First-principles data

Task: estimate the r²SCAN+U+rVV10 result for Cs3NaMn2I9 [P-3m1].
Answer: mean Bader effective charge QB of Cs 0.85 e, mean Bader effective charge QB of Na 0.85 e, mean Bader effective charge QB of Mn 1.22 e and mean Bader effective charge QB of I -0.65 e

Task: estimate the r²SCAN result for Cr1 Ge1 Mn2 N1 [No. 140].
Answer: normalized volume derivative of the magnetic moment, (V/M)(dM/dV) 0.94 and bulk modulus of elasticity 99.4 GPa

Task: estimate the HSE06 result for N3 O11 Rb1 U1 [No. 167].
Answer: calculated smallest valence-to-conduction band separation at the same k-point 4.93 eV, calculated fundamental gap including spin–orbit effects 4.64 eV and calculated direct gap Eg,dir with spin-orbit coupling included 4.64 eV

Q: What does r²SCAN give for O9 Se3 Sr2 Zn1 [No. 2]?
A: The bulk modulus is 47 GPa.

Q: What does r²SCAN give for F4 Mg1 Sr1 [No. 36]?
A: The Eg (r2SCAN, no SOC) is 7.75 eV.

Task: estimate the HSE06 result for In3GaTe4 [I-42m].
Answer: calculated Eg 0.13 eV

Task: estimate the r²SCAN result for Ge1 La1 Li1 O4 [No. 60].
Answer: atomic volume 12.3 A^3/atom

Q: What does r²SCAN give for Mo3 Nb4 V2 [No. 164]?
A: The abs. cross section per particle volume (small sphere in water, 400–700 nm) is 11 μm²/μm³ and the abs. cross section per particle volume (small sphere in water, 700–1350 nm) is 4.2 μm²/μm³.

Task: estimate the r²SCAN result for Ge1 Mg2 Rh4 Sn1 [No. 123].
Answer: Rh 4d partial density of states at the Fermi level per eV per Rh atom 0.52, Sn 5s partial density of states at the Fermi level per eV per Sn atom 0.018, Sn 5p partial density of states at the Fermi level per eV per Sn atom 0.32, Ge 4s partial density of states at the Fermi level per eV per Ge atom 0.032 and Ge 4p partial density of states at the Fermi level per eV per Ge atom 0.30

Q: What does r²SCAN give for Ag1 Mg5 Y4 [No. 12]?
A: The average volume of yttrium atoms by Bader partitioning is 22.1 Å^3, the average volume of magnesium atoms by Bader partitioning is 26.3 Å^3 and the average volume of silver atoms by Bader partitioning is 38.3 Å^3.

Q: What does r²SCAN give for In1 Pd1 Sr3 [No. 12]?
A: The formation energy from the elements is -0.45 eV atom⁻¹.

Q: What does r²SCAN give for ScNiGaN [P4/nmm]?
A: The 11 component of the elastic stiffness tensor in Voigt notation is 205 GPa, the 12 component of the elastic stiffness tensor in Voigt notation is 122 GPa, the 13 component of the elastic stiffness tensor in Voigt notation is 111 GPa, the 33 component of the elastic stiffness tensor in Voigt notation is 268 GPa, the 44 component of the elastic stiffness tensor in Voigt notation is 50.7 GPa and the 66 component of the elastic stiffness tensor in Voigt notation is 105 GPa.

Task: estimate the r²SCAN+U shifted to the HSE06 gap result for Ce1 La3 O6 [No. 148].
Answer: zero-frequency electronic refractive index 1.93, optical permittivity ε_opt 3.73, RI at 589 nm 1.97, long-wavelength birefringence 0.000, birefringence Δn at 589 nm 0.003 and absorption threshold for vertical transitions at α = 1 μm⁻¹ 3.01 eV

Task: estimate the r²SCAN result for F6 Li1 Mg1 Rh1 [No. 102].
Answer: formation energy from the elements -2.81 eV atom⁻¹

Task: estimate the r²SCAN result for Cu2 Ge2 Sc1 Y1 [No. 164].
Answer: hyperbolic bandwidth 0.08 eV and average interband ε₂ between 800 and 2500 nm 28

Task: estimate the r²SCAN result for Al1 Ir5 Nb4 [No. 123].
Answer: bulk modulus 272 GPa

Task: estimate the r²SCAN+rVV10 result for Fe2 K1 Rb1 S4 [No. 5].
Answer: linear pressure coefficient of Eg -35.0 meV/GPa, calculated bandgap volume deformation potential αV 0.76 eV, calculated direct-gap volume deformation potential aV 0.80 eV, normalized volume derivative of the magnetic moment, (V/M)(dM/dV) 0.21 and bulk modulus of elasticity 21.7 GPa

Q: What does r²SCAN give for Pt3 Y2 Zn1 [No. 194]?
A: The nearest-neighbour bond length d(Pt–Zn) is 2.63 angstrom and the nearest-neighbour bond length d(Y–Pt) is 3.02 angstrom.

Task: estimate the r²SCAN result for CaAuSb [P63mc].
Answer: Vzz at the Ca nucleus 0.37 ×10²¹ V/m², asymmetry parameter of the electric field gradient at Ca 0.00, modulus of the calcium nuclear quadrupole coupling e²Qq/h 0.368 MHz, Ca NQR frequency ν_NQR (highest line) 0.079 MHz, Vzz at the Sb nucleus -13.2 ×10²¹ V/m² and asymmetry parameter of the electric field gradient at Sb 0.00

Task: estimate the r²SCAN result for Co7 Mn2 Sc3 [No. 166].
Answer: normalized volume derivative of the magnetic moment, (V/M)(dM/dV) 0.77 and bulk modulus of elasticity 138 GPa

Task: estimate the r²SCAN result for Zr6VIr5 [Cmmm].
Answer: Zr 4d partial density of states at the Fermi level per eV per Zr atom 0.44, V 3d partial density of states at the Fermi level per eV per V atom 1.02 and Ir 5d partial density of states at the Fermi level per eV per Ir atom 0.51

Task: estimate the r²SCAN+rVV10 result for Cl7 Cs3 Ge1 [No. 127].
Answer: mn* parallel to the (001) plane 4.8 m_0 and me*[001] 1.4 m_0

Q: What does r²SCAN+rVV10 shifted to the HSE06 gap give for Y5CoTe4 [I4/m]?
A: The refractive index at 589 nm (E ⊥ c) is 3.50 and the index of refraction for c-polarized light (589 nm) is 3.32.

Q: What does r²SCAN+rVV10 give for C22H16N2O2 [No. 2]?
A: The mh* (3° from a) is 5.0 m_0 and the mh* (10° from c) is 32 m_0.